Simulation summary

SrCa2In2As4 in C2/m, no. 12 was studied in PET-OMat-S (machine-learned potential), where its mean atomic volume equals 29.8 Å3/atom.